Calculated properties

- a-InGaZnO<sub>4</sub> cooled at a rate of 270 × 10¹² K/s, Zn atom (bonded to 5 O; to 6 O without the defect; 3.54 Å from the defect) at interstitial H (charge -1; as H on metal; nearest metals Zn at 1.6 Å, Ga at 2.4 Å, Ga at 2.6 Å, Zn at 3.3 Å and Zn at 3.4 Å): HSE06 on r2SCAN geometries (remark: such values missed their lab check; a learned potential made the glass; usually not the lowest form at this charge; includes a lasting rearrangement of the glass) quadrupole coupling C_Q of ⁶⁷Zn 13.4 MHz
- Ga<sub>2</sub>O<sub>3</sub> in the amorphous phase, H atom (neighbours Ga at 1.69 Å (which has 4 O), Ga at 1.93 Å (3 O), Ga at 2.06 Å (3 O); nearest O at 2.42 and 2.46 Å) at an O vacancy holding one H (charge 0; as H on metal; the missing O was bonded to 3 Ga; nearest metals Ga at 1.6 Å, Ga at 1.8 Å, Ga at 2.0 Å, Ga at 3.2 Å and Ga at 3.4 Å): HSE06 on r2SCAN geometries (remark: not checked against measurements; a learned potential made the glass; this form is never the stable one in HSE06) isotropic ¹H hyperfine coupling 136 MHz, principal ¹H hyperfine value (smallest in size) 121 MHz, principal ¹H hyperfine value (middle in size) 124 MHz, principal ¹H hyperfine value (largest in size) 162 MHz
- dissociation of adsorbed CH<sub>3</sub>CH(CH<sub>2</sub>)OH into adsorbed CH<sub>3</sub>C(CH<sub>2</sub>)OH and H on Mo(110): optB88-vdW//rev-vdW-DF2 (remark: the same calculation in rev-vdW-DF2 missed its lab check) activation barrier from the adsorbed reactant 0.37 eV
- Co1 Si1 (space group P2<sub>1</sub>3, no. 198), substitutional Ar on the Si site (Ar<sub>Si</sub>): r2SCAN (remark: not checked against measurements; it's magnetic in only some functionals) formation energy relative to that of Ar's most stable site (extreme Co-rich limit, where a native defect costs no energy) 0.00 eV, formation energy relative to that of Ar's most stable site (extreme Si-rich limit, where a native defect costs no energy) 0.29 eV, formation energy relative to that of Ar's most stable site (chemical potentials midway between their two extremes) 0.00 eV
- gas-phase dissociative electron attachment e⁻ + PhOMe → OPh + CH3⁻, parent molecule: anisole: PBE0-D3(BJ)//ωB97X-D3(BJ) (remark: not checked against measurements) thermochemical threshold energy at 0 K 2.71 eV
- H/m-WO<sub>3</sub>(001) (bare surface), adsorbate loading of 0.92 per nm²: r2SCAN+rVV10 (remark: not checked against measurements; the gap nearly closes, so it's sensitive to the cell and method) adsorption energy (negative if bound) -2.82 eV, adsorption energy (against half a free H2 molecule) -0.48 eV
- non-polar orthorhombic (Pbcn) Hf0.5Zr0.5O2 with Ce on 6.25% of the cation sites, clamped to the polar phase's (111) plane at +2% biaxial strain, in its own lowest orientation, one quasi-random Hf15Zr15Ce2O64 cell: r2SCAN+rVV10 effective coordination number of O 2.9, mean bond length of O 2.110 Å
- amorphous In-Ga-Zn-O (In:Ga:Zn = 4:2:3), Zn atom (bonded to 4 O; 3.83 Å from the defect) at an O vacancy holding one H (charge -1; as H on metal; the missing O was bonded to 2 In and 2 Zn; nearest metals Zn at 1.8 Å, Zn at 1.9 Å, In at 2.1 Å, In at 2.5 Å and Zn at 3.6 Å): HSE06 on r2SCAN geometries (remark: such values missed their lab check; a learned potential made the glass; it may ionize in a larger cell; metals trap two of the electrons, and in HSE06 such forms are almost never as stable as charge +1) quadrupole coupling C_Q of ⁶⁷Zn 34.8 MHz
- Rh(111): H<sub>2</sub>* → 2 H*: harmonic transition-state theory on RPBE//rev-vdW-DF2 (remark: it probably has a faster way to split) log10 of the backward rate constant in s⁻¹ (300 °C, per site at unit coverages) 9.3, log10 of the reaction probability per collision from the gas (300 °C) -0.1
- aqueous half-reaction [WO4]²⁻ + 2 H2O + H⁺ + e⁻ ⇌ [WO(OH)5]²⁻: PBE0-D3(BJ)/SMD//B3LYP-D4 with 12 explicit outer waters (remark: the method's mean absolute error on like measurements is 0.19 V) standard reduction potential vs SHE -1.17 V
- cubic BP, substitutional Mo on the B site (Mo<sub>B</sub>), q = -1, n<sub>def</sub> = 1 × 10²⁰ cm⁻³, no scattering by free carriers: HSE06 (partly with r2SCAN force constants) + T-matrix and Boltzmann transport (remark: the same calculation in r2SCAN missed its lab check on dopants that give free carriers; from a small supercell, whose images affect the defect strongly) lattice thermal conductivity at 300 K (free paths limited by boundaries to 20 nm) 26.1 W/(m K), lattice thermal conductivity at 300 K (free paths limited by boundaries to 100 nm) 54.9 W/(m K), lattice thermal conductivity at 300 K (free paths limited by boundaries to 1000 nm) 86.0 W/(m K)
- O_i at the fcc Ir asymmetric Σ75 (3 -4 0)/(2 -11 10) GB (52.2° misorientation), site 2 of 132, sorted from most to least stable with an ML potential, 0.9 solute atoms nm⁻²: RPBE (remark: not checked against measurements) segregation energy from its most stable site in bulk Ir (negative if bound) -1.81 eV
- solid Co(C10H20N3S2)3 (C10H20N3S2 has SMILES CCN(CC)C(=S)N=C([S-])N(CC)CC), P21/c molecular crystal with 4 formula units in the primitive unit cell: rev-vdW-DF2 mean Co-S bond length 2.248 Å, shortest intermolecular S-H contact 2.63 Å, shortest intermolecular H-H contact 2.12 Å, shortest intermolecular C-H contact 2.77 Å
- freestanding (011)-oriented monoclinic ZrO<sub>2</sub> (P21/c) thin film with a thickness of 3 cation layers, adsorbate-free: one-shot HSE06 on r2SCAN+rVV10 orbitals and geometries (remark: not checked against measurements; the k-mesh can miss a band edge) ionisation energy (face with the higher vacuum level) 7.87 eV, ionisation energy (face with the lower vacuum level) 7.22 eV, electron affinity (face with the higher vacuum level) 2.87 eV, electron affinity (face with the lower vacuum level) 2.23 eV, calculated band gap (counting any surface states) 5.00 eV
- the gas-phase dissociative ionization e⁻ + InCl2(Me-amd) → InCl2⁺ + Me-amd + 2 e⁻, Me-amd: N,N'-dimethylacetamidinato: r2SCAN-D4//ωB97X-D3(BJ) (remark: not checked against measurements) thermochemical threshold energy at 0 K 11.50 eV
- gas-phase dissociation AuMe(N2) → AuMe + N2: PBE0-D3(BJ)//ωB97X-D3(BJ) (remark: not checked against measurements) bond dissociation energy at 0 K 0.67 eV